DFT results

With r²SCAN, we obtain for orthorhombic TiHf (No. 63) a main component Vzz of the EFG tensor at Hf of 9.89 ×10²¹ V/m², an asymmetry parameter η of the Hf EFG tensor of 0.51, a Hf quadrupolar coupling magnitude of 806 MHz, a highest-frequency Hf NQR line of 168 MHz, a main component Vzz of the EFG tensor at Ti of -0.67 ×10²¹ V/m² and an asymmetry parameter η of the Ti EFG tensor of 0.26.